DFT results

r²SCAN+rVV10 run on In3SnBi4 (C2/m, no. 12) finished: CIE 1976 lightness = 89, color coordinate a* = -1, CIELAB yellow-blue coordinate b* = 2, C* = 2
r2SCAN run on Ta4Ir5Zn (P4/mmm, no. 123) finished: CIE 1976 lightness = 76, color coordinate a* = -1, CIELAB yellow-blue coordinate b* = -4, C* = 4
r2SCAN run on Sc2Ag2Zn15 (R-3m, no. 166) finished: CIE 1976 lightness = 78, color coordinate a* = 1, CIELAB yellow-blue coordinate b* = -3, C* = 4
r2SCAN run on Ti3Rh4Zn (R-3m) finished: CIE 1976 lightness = 75, color coordinate a* = 0.00, CIELAB yellow-blue coordinate b* = -4, C* = 4